Computed values

| compound | space group | theory | BP–AlP mixing energy (P63mc endmembers as reference) [meV atom⁻¹] |
|---|---|---|---|
| AlBP2 | Cm | PET-OMAD-S (machine-learned potential) | 150.7 |